## Ta2O5 in Pbam
r²SCAN results
ΔHf: -3.00 eV per atom
lab value: Ta2O5 (phase not stated): formation enthalpy -2060 kJ/mol

## Sr₂MnCoO₆ in P4/mmm
PBEsol results
ΔHf: -2.09 eV per atom

## MoReSe₄ in P-6m2
r²SCAN results
remark: doubtful: it includes the strain energy of another functional's geometry
ΔHf: -0.41 eV per atom

## PbC in R-3m
PET-MAD-S 1.6 (machine-learned potential) results
ΔHf: 0.91 eV per atom

## AlBNP in P3m1
r²SCAN results
ΔHf: -0.90 eV per atom

## InGaAlP3 in Imm2
LDA results
remark: doubtful: it includes the strain energy of another functional's geometry
ΔHf: -0.39 eV per atom

## CaSc₂Si₂ in P4mm
PBE results
ΔHf: -0.27 eV per atom

## HfCo6Ge6 in P6/mmm
PBE results
ΔHf: -0.30 eV per atom

## H₂TaNbS₆ in R3
SevenNet-l3i5 (machine-learned potential) results
remark: doubtful: it includes the strain energy of another functional's geometry
ΔHf: -0.39 eV per atom

## Mo₃ReS₈ in Pmm2
PBE+D3(BJ) results
ΔHf: -0.86 eV per atom

## HfSnSi₂O₈ in Immm
PBEsol results
ΔHf: -2.61 eV per atom

## ordered Ta₀.₄Nb₀.₆P in C2/m
SevenNet-l3i5 (machine-learned potential) results
ΔHf: -0.70 eV per atom